Simulation summary

cubic intermetallic VMn₂ (space group Fd3̄m) | BLYP | formation energy per atom: -0.07 eV atom⁻¹
orthorhombic N₂O (space group Pnma), at 8 GPa | HSE06+D3 | average volume per atom: 11.0 Å^3/atom
cubic intermetallic PtZn₇ (space group Fm3̄m) | vdW-DF3-opt2 | electronic density of states near the Fermi level (within about 0.2 eV): 0.239 states/eV per atom
monteponite (CdO) | WC | electronic density of states near the Fermi level (within about 0.2 eV): 0.235 states/eV per atom | avg. Fermi velocity v_F: 2.312 10⁵ m/s